Calculations on gaseous IrO(acac) (acac: acetylacetonate) with PW6B95-D3(BJ)//ωB97X-D3(BJ) (remark: the singlet is spin-contaminated, so the true gap may be twice this; strong spin-orbit coupling is left out) yield an energy of the singlet relative to the triplet of 3.5 kJ/mol.